DFT results

Formula	Space group	System	Functional	Remark	Result
the reaction Rh(acac)(cod)* → Rh(CH3C(O)CHC(CH2)O)(cod)* + H* on Rh(111) precovered with 5.7 NH per nm²	-	1.57 nm² cell, acac: acetylacetonate, cod: 1,5-cyclooctadiene	harmonic transition-state theory on optB88-vdW//rev-vdW-DF2	the same calculation in rev-vdW-DF2 missed its lab check on clean surfaces' barriers; may be too fast, as any rise to the separated fragments isn't counted	log10 k_fwd (s⁻¹) at 200 °C -4.7; log10 k_fwd (s⁻¹) at 300 °C -2.0; log10 k_fwd (s⁻¹) at 400 °C -0.1
bulk InAs (F-43m) in which 3.12% of the arsenic sites are occupied by silicon (impurity density 5.6×10²⁰ cm⁻³)	-	without spin-orbit coupling, r2SCAN+rVV10 cell size and shape kept as before doping, periodically spaced neutral dopants	HSE06 on r2SCAN geometries	this method missed its lab check	upward shift of the absorption onset energy 0.368 eV; hole effective mass from the plasma frequency 0.445 m₀; bare free-carrier plasmon energy 1.31 eV
amorphous MoO3 with 4.1 OH/nm² (model of the native oxide on Mo)	-	tetrakis(dimethylamido)hafnium adsorbed on a full inhibitor layer of acetic acid (bound by AcOH + OH* → C2H3O2* + H2O; 4.1 per nm²), less one molecule per cell,, 1.46 nm² of surface per supercell	r2SCAN+rVV10	not checked against measurements; a structure isn't fully relaxed; its electronic state is in doubt; one patch of a glass that a learned potential made; the reference layer relaxed to a lower form	molecular adsorption energy, E(surface + molecule) − E(surface) − E(molecule) -1.85 eV
gas-phase dissociation AlH(NiPr2)⁺ → AlH + NiPr2⁺ (rearranged)	-	-	ωB97M-V//ωB97X-D3(BJ)	not checked against measurements	dissociation energy D_0 1.65 eV
gaseous GeBr4⁺	-	doublet, cation of: germanium tetrabromide	ωB97X-D3(BJ)	-	zero-point vibrational energy (ZPVE) 0.109 eV; lowest harmonic vibrational frequency 66 cm-1; ω_max (harmonic) 408 cm-1
Al3Sc	Pm-3m	neutral Al vacancy, removed Al referred to the pure element	r2SCAN+rVV10 on rescaled r2SCAN geometries	not checked against measurements	energy of formation 1.59 eV
theta-Al2O3	C2/m	Si on Al's site next to a vacancy of O, in its lowest form at each charge	DD-r2SCAN	not checked against measurements	(0/-1) CTL above the VBM 7.51 eV; pressure coefficient of the (0/-1) transition level relative to the valence band maximum 16 meV/GPa; pressure coefficient of EC − ε(0/-1) 29 meV/GPa
amorphous InGa3Zn2O8 capped with amorphous HfO2	-	In atom (bonded to 3 O at 2.08 to 2.16 Å and 1 N at 2.16 Å; bonded to the added N; 6.0 Å into the amorphous InGa3Zn2O8 from the interface) at an O vacancy with added N (charge -1; 6.2 Å into the amorphous InGa3Zn2O8 from the interface) in a stack	HSE06 ΔSCF	atoms' shifts narrowly missed their lab check; one small model of the interface; includes a wider rearrangement of the stack	In 3d CLS vs. mean BE inside defect-free a-InGa3Zn2O8 -0.07 eV
β-Si3N4(0001) with 6.0 NH2 and 6.0 NH per nm²	-	etch step (*N)Si(OH)3 + HF(g) → *NH + SiF(OH)3(g) (HF breaking the last Si-N back bond; once the site has reacted with 2 H2O), 1.50 nm² cell	transition-state theory on r2SCAN+rVV10	this method missed its lab check on barriers; a higher saddle may lie on the way; a lower path may exist	log10 of the rate per vacant site in s⁻¹ for barrier crossing from the gas phase, 1 Torr and 250 °C -1.8; log10 of the rate per vacant site in s⁻¹ for barrier crossing from the gas phase, 1 Torr and 600 °C -0.1; log10 of the surface reaction rate constant in s⁻¹ at 25 °C, from the adsorbed state -10.7; log10 of the surface reaction rate constant in s⁻¹ at 250 °C, from the adsorbed state -0.5; log10 of the surface reaction rate constant in s⁻¹ at 600 °C, from the adsorbed state 4.9
the gas-phase dissociation AlMe(SiH3)⁻ → Al(SiH3)⁻ + CH3	-	-	ωB97M-V//ωB97X-D3(BJ)	not checked against measurements	dissociation energy D_0 2.82 eV
NH3 on clean NiAl(110)	-	adsorbed as the whole molecule, 1.08 per square nanometre	vdW-DF2	the same calculation in r2SCAN+rVV10 missed its lab check	adsorbate binding energy Eb (more negative = stronger binding) -0.64 eV
cubic Y2O3	Ia-3	interstitial Au, with the pure elements as reservoirs	r2SCAN with HSE06 band edges	a lower state may be missing; not checked against measurements	energy of defect formation with the Fermi level at the gap centre 4.45 eV; preferred defect charge q with the electron chemical potential at mid-gap 1 e
indium zinc oxide (amorphous, 1 In per 3 Zn)	-	Zn atom (bonded to 5 O at 2.01 to 2.28 Å), undefected host, quenched structure no. 4	LAK on r2SCAN geometries	such values missed their lab check; a learned potential made the glass; the sign means little, as η is near 1	QCC C_Q for Zn-67 -14.4 MHz
gas-phase reaction HfI4 + cyclo[CH2SiH2CH2SiH2] → Hf(CH2SiH2CH2SiH2I)I3	-	second reactant: a molecular model of a carbosilane ring of two Si; surface modeled: a low-k organosilicate	r2SCAN-D4//ωB97X-D3(BJ)	not checked against measurements; the new group bends back onto the metal, which a surface may not allow; the bond is only partly broken in the product	ΔrH(298 K) -3.7 kJ/mol
GaN (10-10) surface, otherwise clean	-	reaction H2(g) + CH3* → H* + CH4(g) (exchange with a surface group; the molecule's H atom bonds to the surface group's C atom, and the rest of the molecule stays on the surface) at a surface Ga atom, H adsorbed on a neighbouring N atom, 1.32 nm² slab cell	HSE06-D3(BJ)//r2SCAN+rVV10	not checked against measurements	activation barrier relative to the adsorbed state 1.16 eV; transition state energy with respect to the isolated reactants 0.98 eV; reverse barrier from the adsorbed products 0.92 eV; overall activation energy, largest rise from any state to a later one, with desorption included 1.16 eV
pseudomorphic Pd overlayer on bare WC(0001)-W	-	-	RPBE	the same calculation in r2SCAN+rVV10 missed its lab check on wetting; this method wrongly makes the bulk metal magnetic	wetting energy per atom for monolayer 1 (relative to unstrained bulk metal, negative if wetting is favorable) -0.90 eV; differential formation energy per atom of monolayer 2 (reference: unstrained bulk metal) -0.16 eV; differential formation energy per atom of monolayer 3 (reference: unstrained bulk metal) 0.14 eV; change in surface energy on adding the first monolayer, relative to the bulk metal -1.98 J/m^2
N_O in low-density a-InGaZnO4 (5.53 g/cm³)	-	3-fold O site, pre-defect distances 1.84/1.87 Å to Zn and 2.11 Å to In	r2SCAN	a learned potential made the glass; not checked against measurements, and a related check on crystals missed; one site in one model; may include the glass's own relaxation	(+1/-1) CTL above the VBM 1.01 eV
C	Fd-3m	vacancy of C, net spin 2 μB at charge 0 and 3 μB at charge -1, in a metastable form at charge 0	HSE06	-	(0/-1) CTL above the VBM 2.14 eV; (0/-1) CTL below the CBM 3.16 eV
CHCO* fragmentation step giving CH* + CO* on an Ni(111) slab	-	-	rev-vdW-DF2	not checked against measurements	surface reaction energy ΔE, each adsorbate in its own cell -0.83 eV
NiSi2	Fm-3m	carbon atoms inserted at random interstitial positions, 5.8 defects per 100 lattice sites	PBEsol	many defects may have changed form on relaxing; not fully relaxed	D_calc 4.74 g cm⁻³; ΔV/V0 vs. the defect-free crystal with equal site count (uncertainty ≥ 0.5 percentage points) 4.6 %
Si(110) surface covered with adsorbed chlorine	-	reaction BH3(g) + Cl* → BH2* + HCl(g) (exchange with a surface group; the two bonds swap partners) at a surface Si atom, slab model with a 1.25 nm² lateral cell	rev-vdW-DF2//r2SCAN+rVV10	not checked against measurements; includes the strain of a crowded layer	E(separated products) − E(separated reactants) 0.24 eV
amorphous Ta2O5 surface at a coverage of 4.7 OH per nm²	-	surface O atom (bonded to H and Ta, and to Ti of the adsorbate; 1.0 Å below the adsorbate-free surface's top heavy atom) beside the adsorbed product of the step O-H* + Ti(NMe2)4 → O-Ti(NMe2)3* + HNMe2, surface coverage 0.79 nm⁻²	r2SCAN+rVV10	one small patch, and a learned potential made the glass; the surface is metastable, as it has a lower form; the product may have lower forms	O–H bond length 0.97 Å; O–Ta bond length 2.06 Å; oxygen–titanium bond distance to the adsorbate 2.12 Å
gaseous V(O)Me	-	name: methyloxovanadium	r2SCAN-D4//ωB97X-D3(BJ)	the singlet is spin-contaminated, so the true gap is probably about twice this	singlet–triplet splitting ΔEST (singlet minus triplet, no ZPE) 0.29 eV
clean Si(001)-2×1 at an in-plane strain of −3.0%	-	reaction 2 Bi (top layer) → Bi2(g) + a dimer vacancy (desorption of a group V dimer) at the two atoms of one dimer (bare Bi and bare Bi), slab model with a 2.22 nm² lateral cell	r2SCAN+rVV10	not checked against measurements	reaction energy to the separated products 4.61 eV
indium zinc oxide (amorphous, 1 In per 2 Zn)	-	O atom (bonded to 2 In and 2 Zn at 2.04 to 2.13 Å) (the higher in coupling of 2 such), undefected host, quenched structure no. 2	LAK on r2SCAN geometries	such values missed their lab check; a learned potential made the glass	¹⁷O C_Q 2.70 MHz
clean Ru(0001)	-	reaction MoOF4 → MoF4* + O*, 1.01 nm² of surface per supercell	r2SCAN+rVV10	this method missed its lab check on barriers; a lower path may exist; a structure isn't fully relaxed; an unconfirmed saddle	TS energy relative to separated reactants -2.07 eV
In + Sn system (two neutral atoms in free space)	-	state: lowest found, energy reference: free atoms	scalar-relativistic Hartree-Fock	not checked against measurements	pair potential V(r) at r = 0.8 Å 700.2 eV; pair potential V(r) at r = 0.9 Å 446.9 eV; pair potential V(r) at r = 1 Å 290.7 eV; pair potential V(r) at r = 1.1 Å 187.7 eV; pair potential V(r) at r = 1.2 Å 120.9 eV; pair potential V(r) at r = 1.3 Å 78.44 eV
the gas-phase oxidative addition Ir(acac)(CO)2 + HI → IrH(acac)I(CO)2	-	acac: acetylacetonate	PBE0-D3(BJ)//ωB97X-D3(BJ)	the same calculation in ωB97M-V missed its lab check on transition metals' reaction enthalpies; the path may end in a higher isomer of the product	ΔrH(298 K) -76.1 kJ/mol
breakdown of CHC already adsorbed on Si-terminated Mo3Si(110) into CH* and adsorbed C	-	-	RPBE//rev-vdW-DF2	not checked against measurements	surface reaction energy ΔE, each adsorbate in its own cell 0.84 eV
SrTiO3 perovskite (1 Ga replacing Ti, 1 H interstitial, 4-f.u. cell)	-	lowest-energy configuration found, zero stress, space group Pm	r2SCAN+rVV10	not checked against measurements	effective coordination number of Ti 5.7; largest deviation of Ti from its ideal lattice site 0.21 Å; average Ga bond length 1.990 Å; shortest Ga bond length 1.935 Å; effective coordination number of Ga 5.9; largest deviation of Ga from its ideal lattice site 0.10 Å
Ga DB backed by three As atoms near the GaAs(110)/HfO2 interface	-	1.0 Å into the GaAs from interface 2, the lower (110) face of GaAs against HfO2, total charge +1, reaction: Ga-H + H on an anion → bare Ga + H2	HISS + transition-state theory with a kT/h prefactor	one path at one site in one model; not checked against measurements	log10 kr (s⁻¹, ZPE-corrected, T = 125 °C) 5.9; log10 kr (s⁻¹, ZPE-corrected, T = 400 °C) 9.0
aqueous cleavage of the B-N bond of B(OH)2-NHB(NH2)2 (a cluster model of boron nitride) by acid hydrolysis with H3O⁺	-	with 3 extra explicit water molecules and 1 M etchant, via an associative route	ωB97M-V/SMD//B3LYP-D4	this method missed its lab check	free energy of activation ΔG_act (25 °C, max. rise from reactants or any prior minimum) 43.9 kJ/mol; common logarithm of the transition-state theory (TST) rate per bond per second in 1 molar etchant at 25 °C 5.1; base-10 logarithm of the second-order rate constant per bond in L/(mol·s) from the Eyring equation at 25 °C and infinite dilution 6.8